Calculated properties

compound, symmetry, system, theory, remark, net magnetic moment [μB per atom], observed
Cr7Ge2Zn6, Fd-3m, -, GGA-PBE, -, 0.00, -
MnS, P63/mmc, -, PW91, not the ground state, 1.08, -
NbO4V, Pmma, -, GGA-PBE, -, 0.27, -
CCrNNb, R3m, -, PBE+D2, -, 0.47, -
VBr2 (vanadium(II) bromide), P-3m1, with the lattice vectors of VI2, PBE+U, -, 1.00, -
Fe3O4, Fd-3m, +1.6% biaxial strain in the (110) plane, TPSS, not the ground state, 0.86, "unstrained Fe3O4 (magnetite, Fd-3m): saturation moment per atom 0.57 μB (approximate value)"
paraelectric hexagonal YMO, -, -, GGA-PBE, -, 0.80, "YMnO3 (hexagonal, P63cm): saturation moment per atom 0.04 μB (in a saturating field, average per Mn over oxygen-deficient strained film on Al2O3 with coexisting ferromagnetic and antiferromagnetic regions, SQUID magnetometry)"
Co2Fe2N, P4/mmm, "(001) biaxial strain, ε = -0.8%", DFT-LDA, -, 1.43, -
AsBrMn2, P3m1, at a pressure of 4 GPa, rVV10, -, 0.00, -
CoF9Mn2, P-3m1, -, PBE+U, -, 1.00, -
RuAg, Cmmm, -, GGA-PBE, doubtful, 0.46, -
Ba3O9Ru2Zr, P4/mmm, -, GGA-PBEsol, -, 0.25, -
Cr6O16Sr4W, C2, -, r²SCAN, -, 0.00, -
O6PbRu2Sr, I-42m, "(001) biaxial strain, ε = +0.5%", GGA-PBE, -, 0.36, -
CrInO3, R3c, "(10-10) biaxial strain, ε = +2%", r2SCAN+rVV10, -, 0.60, -
beta-copper(II) pyrophosphate, C2/m, -, PBEsol+D3(BJ), -, 0.16, -
Ba2FeNbO6 (BFN), P4/mmm, -, WC, not the ground state, 0.41, -
Na2FeO4, Cmcm, spins ferromagnetic, HSE, -, 0.29, -
Fe2Mn, P-3m1, -, GGA-PBEsol, -, 1.73, -
Bi2FeO6Ru, R3, -, RPBE, not the ground state, 0.39, -
Cr2OSe, R-3m, with the lattice vectors of Mn2OSe, GGA-PBEsol, -, 1.85, -
CoFe7Ni6, P4/mmm, uniaxially strained by +2.4% along [001], LDA (VWN), -, 1.53, -
Se4VW, -, "2D sheet, with the lattice vectors of MoWSe4", GGA-PBEsol, -, 0.06, -
BaFe2O6Pb, P4/mmm, "(001) biaxial strain, ε = -1.6%", RPBE, -, 0.71, -
Sr2GeMnO6, P-3m1, -, PBEsol0, not the ground state, 0.30, -
FeMn3Ni12, P4/mmm, "(001) biaxial strain, ε = +4.5%", RPBE, -, 1.22, -
CrSe4Tl2Zn3, P-4m2, -, r²SCAN, -, 0.44, -
Fe6SnZn, P2/m, -, WC, -, 1.83, -
SbSe4V, -, "2D sheet, uniaxially strained in-plane by +1.6%, normal to a shortest lattice vector, remaining dimensions unchanged", DFT-LDA, -, 0.00, -
CdGdHgPt, F-43m, -, GGA-PBEsol, -, 1.79, -
CrHfN3Ti, Imm2, "(001) plane strained biaxially by +2%, remaining dimensions unchanged", rSCAN, -, 0.37, -
HfO8TiV2, C222, "(010) biaxial strain, ε = -1.5%", rSCAN, -, 0.17, -